DFT results

A surface Ir atom (bonded to H and 9 Ir; level with the adsorbate-free surface's top heavy atom) beside the adsorbed product of the step Me* → CH2* + H* (earlier: Me is adsorbed alone) on adsorbate-free Ir (111) facet (at a coverage of 0.98/nm²) was studied in r²SCAN on r²SCAN+rVV10 geometries (remark: the product may have lower forms), where its Bader charge of Ir (ground state) equals -0.05 e and its Bader charge of Ir (with the core hole, counting its charge) equals -0.21 e. Within r²SCAN on r²SCAN+rVV10 geometries, a Cl atom (in Cl4Ta; bonded to Ta) of the adsorbed product of the step TaCl5 → TaCl4* + Cl* on bare Ru(0001) (coverage 0.99 per nm²) (remark: the product may have lower forms) is found to have a Bader charge of Cl (ground state) of -0.56 e, a Bader charge of Cl (with the core hole, counting its charge) of 0.03 e and an adsorbate's gain of Bader electrons with the core hole (which overstates the charge transfer) of 0.76. the gas-phase reaction CrF2 → CrF + F was studied in a collision-limit estimate on ωB97M(2)//PBE0-D3(BJ) (remark: not checked against measurements), where its log10 of an upper bound on the high-pressure rate constant in s⁻¹ (200 °C) equals -39.8, its log10 of an upper bound on the high-pressure rate constant in s⁻¹ (300 °C) equals -30.1 and its log10 of an upper bound on the high-pressure rate constant in s⁻¹ (400 °C) equals -23.3. Within ωB97M-V//PBE0-D3(BJ), the gas-phase reaction V(NtBu)H3 → V(NtBu)H2 + H (remark: not checked against measurements) is found to have a bond dissociation enthalpy at 298 K of 219.7 kJ/mol, a Gibbs energy of reaction at 298 K and 1 bar of 182 kJ/mol, a Gibbs energy of reaction at 500 K and 1 bar of 155 kJ/mol and a Gibbs energy of reaction at 700 K and 1 bar of 128 kJ/mol. Within optB88-vdW//r²SCAN+rVV10, methoxo(methyl)bis(methylcyclopentadienyl)hafnium adsorbed on a full inhibitor layer of acetic acid (bound by AcOH + OH* → C2H3O2* + H2O; 6.7 per nm²) on amorphous HfO2 with 6.7 OH per nm² (1.19 nm² cell) (remark: not checked against measurements; one patch of a glass that a learned potential made) is found to have a molecular adsorption energy (negative if bound) of -1.15 eV. Within HSE06, V_O near the SiO2/GaN(1-100) interface (interface 2, depth 0.7 Å into a-SiO2, CN(Ga) = 1, CN(Si) = 1) (remark: one site in one model) is found to have a net spin moment (charge state 0) of 0.00 μB and a shortest distance across the vacancy, Si-Ga (charge state 0) of 2.44 Å. Within rev-vdW-DF2, the loss of one F atom from adsorbed SiClF to the Si/Ti-terminated Ti5Si3(0001) surface, leaving SiCl* and F* (remark: not checked against measurements; the program warned about an electronic state) is found to have a reaction energy (each species adsorbed separately) of -0.66 eV. the gas-phase dissociative ionization e⁻ + AsMe2(NCO) → AsMe2⁺ + NCO + 2 e⁻ was studied in r²SCAN-D4//ωB97X-D3(BJ) (remark: not checked against measurements), where its thermochemical threshold energy at 0 K equals 11.32 eV. the gas-phase reaction HfCp2Cl2 + HOSiH2OSiH2OH → Hf(OSiH2OSiH2OH)Cp2Cl + HCl (path: proton relay through the neighboring OH; second reactant: a molecular model of a pair of neighbouring silanols; surface modeled: silica) was studied in transition-state theory with Eckart tunneling on r²SCAN-D4//ωB97X-D3(BJ) (remark: not checked against measurements; the direct proton transfer may be lower), where its log10 of the rate constant in cm³ molecule⁻¹ s⁻¹ (100 °C, high-pressure limit) equals -18.4, its log10 of the rate constant in cm³ molecule⁻¹ s⁻¹ (200 °C, high-pressure limit) equals -18.3, its log10 of the rate constant in cm³ molecule⁻¹ s⁻¹ (300 °C, high-pressure limit) equals -18.2 and its log10 of the rate constant in cm³ molecule⁻¹ s⁻¹ (400 °C, high-pressure limit) equals -18.1. Within transition-state theory on r²SCAN+rVV10, the reaction RuO4 → RuO3* + O* at a full inhibitor layer of thiophene (bound by thiophene → C4H3S* + ½ H2; 3.9 per nm²), less one molecule per cell, on TiN(100) (clean surface) (cell footprint 1.78 nm², gas pressure set to 10 Pa) (remark: not checked against measurements; an unconfirmed saddle; other bonds change too; with estimated vibrations) is found to have a log10 of the reverse rate constant in s⁻¹ (250 °C) of 6.0. MoI3 in P63/mcm was studied in rev-vdW-DF2 (remark: has imaginary modes; open d shells are described poorly without a U), where its highest phonon frequency, without LO-TO splitting equals 196 cm-1, its zero-point energy equals 0.019 eV/atom and its vibrational entropy at 298 K per mole of formula units equals 189.2 J/(mol K). Within rev-vdW-DF2, CH3 on CsCl-type RuSi(110) with mixed Ru/Si termination (supercell area of 0.97 nm²) (remark: the surface itself rearranges; a forced packing, past saturation) is found to have a work function (11.3 per nm²) of 4.22 eV, a mean Bader charge per adsorbate (11.3 per nm²) of -0.51 e, a work function (12.3 per nm²) of 4.28 eV and a mean Bader charge per adsorbate (12.3 per nm²) of -0.51 e. O* + NH* → N* + OH* on Ni(111) was studied in rev-vdW-DF2 (remark: this method missed its lab check), where its activation barrier from the separately adsorbed reactants equals 1.57 eV. Within HSE06, monoclinic (P21/c) ZrO2 with Al on 3.12% of the cation sites, Ga on 3.12% of the cation sites and compensating vacancies on 1.56% of the O sites (stress-free, one quasi-random Zr30AlGaO63 cell) (remark: not checked against measurements) is found to have a calculated band gap (counting any defect levels) of 5.30 eV. SrZn2Ge2 in I4/mmm, No. 139 (DFT-r2SCAN optimised crystal structure) was studied in r²SCAN, where its mean Fermi velocity equals 8.21 ×10⁵ m/s. The model's only Ga atom bonded to six O in the amorphous In3GaZn2O8 in a stack of amorphous In3GaZn2O8 with an amorphous HfO2 overlayer was studied in PBEsol on HSE06 geometries (remark: atoms' shifts narrowly missed their lab check; one small model of the interface), where its initial-state Ga 2p binding-energy shift (relative to the mean line inside the amorphous In3GaZn2O8) equals 0.00 eV. wurtzite AlN with 50% Sc on the cation sublattice, the Sc atoms filling neighboring basal planes in turn (stress-free Al24Sc24N48 supercell, coherent polarization reversal via the layered hexagonal structure) was studied in LDA, where its spontaneous polarization (half the charge switched along c) equals 111.5 μC/cm². Within ωB97X-D3(BJ), an intermediate of the gas-phase ligand exchange WH2Cp2 + AlCl3 → WH2CpCl + AlCpCl2 (singlet, with both the old and the new bonds) is found to have a W-C distance (bond that the reaction breaks) of 2.25 Å, a W-C Mayer bond order (bond that the reaction breaks) of 2.48, a Al-Cl distance (bond that the reaction breaks) of 2.26 Å, a Al-Cl Mayer bond order (bond that the reaction breaks) of 0.66, a W-Cl distance (bond that the reaction forms) of 2.54 Å and a W-Cl Mayer bond order (bond that the reaction forms) of 0.54. the aqueous conversion of [Mn(OH)2(H2O)3] (distorted trigonal bipyramidal, sextet) to [Mn(OH)2(H2O)2] (tetrahedral, sextet) (stoichiometry completed with H₂O(l)) was studied in LC-ωPBE-D3(BJ)/SMD//B3LYP-D4 with no outer waters (remark: not checked against measurements), where its standard Gibbs energy change at 25 °C equals -3.1 kJ/mol. Within DD-PBE0 on HSE06 geometries, Zn on Si's site next to interstitial F in diamond cubic Si in Fd-3m (charge 0, spin 1/2, about Cs symmetry, nucleus: Zn with 1 F at 2.07 Å and 3 Si at 2.32 to 2.51 Å, part of the defect, 2.51 Å from the atom with the most spin) is found to have a quadrupole coupling eQVzz/h of ⁶⁷Zn of -45.9 MHz and a net spin on the atom (in its Voronoi cell) of 0.115 electrons. Within HSE06-D3(BJ)//r²SCAN+rVV10, the etch step (*O)3Si(CH3) + HF(g) → (*O)2SiF(CH3) + *OH (HF breaking the Si-O back bond) on α-cristobalite SiO2(101) with 4.9 single silanols per nm² (1.63 nm² cell) is found to have a calculated gap of the thin slab with its surface states (before the step) of 7.56 eV, a highest occupied level of the slab (before the step, relative to vacuum) of -8.83 eV, a lowest unoccupied level of the slab (before the step, relative to vacuum) of -1.27 eV, a calculated gap of the thin slab with its surface states (at the transition state) of 7.09 eV and a calculated gap of the thin slab with its surface states (with the products adsorbed) of 7.43 eV. Within HSE06 on r²SCAN geometries, a Zn atom (bonded to 4 O; 3.74 Å from the defect) at interstitial H (charge -1; as H on metal; nearest metals Zn at 1.6 Å, Zn at 1.8 Å, In at 2.2 Å, Zn at 2.6 Å and Zn at 3.4 Å) in amorphous In-Zn oxide (In:Zn = 1:3) (remark: such values missed their lab check; a learned potential made the glass; usually not the lowest form at this charge; includes a lasting rearrangement of the glass) is found to have a quadrupole coupling C_Q of ⁶⁷Zn of 20.4 MHz. Within r²SCAN + harmonic transition-state theory, an O vacancy near the (11-20)-oriented 4H-SiC/SiO2 interface (0.0 Å into the amorphous SiO2 from interface 1, total charge 0, reaction: Si-Si + H2 → Si-H + H-Si) (remark: one path at one site in one model; may include a change elsewhere in the stack; only H's modes are counted; no tunnelling; not checked against measurements) is found to have a kinetic isotope effect on the reverse rate, hydrogen over deuterium (at 125 °C) of 3.0 and a kinetic isotope effect on the reverse rate, hydrogen over deuterium (at 400 °C) of 2.1. Within PBEsol, rocksalt AlN co-doped with 8.33% Zn on the cation sublattice and 8.33% O on the anion sublattice (fully relaxed Al44Zn4N44O4 supercell, one special quasi-random structure) (remark: the same calculation in r2SCAN+rVV10 missed its lab check) is found to have an energy relative to the wurtzite phase of 243.2 meV per formula unit. Within ωB97M-V//ωB97X-D3(BJ), the dissociative attachment process e + InFCl2 → Cl + InFCl⁻ in the gas phase (remark: not checked against measurements) is found to have a thermochemical threshold energy at 0 K of 0.41 eV. The reaction PH3(g) → PH2* + H* (dissociative adsorption; PH2 goes to the Si atom and H to the Ge atom) at the two atoms of one dimer (bare Ge and bare Si) on clean Ge(001)-(2×1) (2.56 nm² supercell) was studied in HSE06-D3(BJ)//r²SCAN+rVV10 (remark: not checked against measurements), where its adsorption energy before reaction (negative if bound) equals -1.33 eV and its reaction energy (from the separated reactants to the product) equals -1.91 eV. Within rev-vdW-DF2, CH3C(CH2)CH2 on the (321) surface of molybdenum is found to have a net Bader charge on the adsorbate of -0.66 e, a work function change on adsorption (one adsorbate per 1.11 nm²) of -0.45 eV and a highest harmonic wavenumber of the adsorbate of 3011 cm-1. Within rev-vdW-DF2, CHNH* dissociation to HCN* + H* over the hexagonal MoSi2(10-11) surface with Si termination (remark: this method missed its lab check) is found to have an activation barrier from the adsorbed reactant of 1.27 eV. a single gas-phase pair of neutral Ga and Pt atoms (b = 0 trajectory on the lowest electronic state found, as a function of relative translational energy) was studied in scalar-relativistic PBE0 (remark: not checked against measurements), where its distance of closest approach (at 300 eV) equals 0.898 Å, its distance of closest approach (at 1000 eV) equals 0.668 Å and its distance of closest approach (at 3000 eV) equals 0.4943 Å. Within transition-state theory on r²SCAN+rVV10, an isolated Cu adatom on Cu(100) biaxially compressed by 3% (remark: not checked against measurements) is found to have a rate per path of hopping in the easiest direction (25 °C) of 2600 s⁻¹, a rate per path of hopping in the easiest direction (100 °C) of 180000 s⁻¹, a rate per path of hopping in the easiest direction (250 °C) of 2.2e+07 s⁻¹ and a rate per path of hopping in the easiest direction (400 °C) of 3.1e+08 s⁻¹. the reaction CH3Cl* → CH3* + Cl* on Si-terminated C54-TiSi2(111) was studied in harmonic transition-state theory on rev-vdW-DF2 (remark: this method missed its lab check on barriers), where its log10 of the forward rate constant in s⁻¹ (200 °C) equals 4.2, its log10 of the forward rate constant in s⁻¹ (300 °C) equals 5.7, its log10 of the forward rate constant in s⁻¹ (400 °C) equals 6.8, its log10 of the backward rate constant in s⁻¹ (300 °C, per site at unit coverages) equals -5.1 and its log10 of the reaction probability per collision from the gas (300 °C) equals -7.1. Within HSE06, Ti_Mo + H adatom pair in a suspended 2H-MoTe2 monolayer (remark: the same atoms are lower as another defect; such sites, shapes and spins missed their lab check) is found to have a distance from the H atom to its nearest neighbour, Ti (charge -1) of 1.84 Å and a Bader charge of the H atom (charge -1) of -0.25 e.